Within PBE, YTaO4 in C2/m (-3% uniaxial strain parallel to [100]) is found to have an energy relative to the unstrained cell of 7.531 meV/atom and a uniaxial stress, positive in tension of -4.997 GPa.
tetragonal PbTiO3 in P4mm was studied in rev-vdW-DF2, where its shear modulus (Hill average) equals 47.75 GPa, its Young's modulus (Hill average) equals 119.6 GPa, its elastic constant C11 equals 244.2 GPa, its elastic constant C12 equals 102.0 GPa, its elastic constant C13 equals 72.62 GPa and its elastic constant C33 equals 51.64 GPa. In the lab, PbTiO3 (P4mm) shows a Young's modulus of 81 GPa (298 K), a C11 of 237 GPa (tetragonal), a C12 of 101 GPa (single crystal, Brillouin scattering), a C13 of 70 GPa (tetragonal) and a C33 of 60 GPa (single crystal, Brillouin scattering).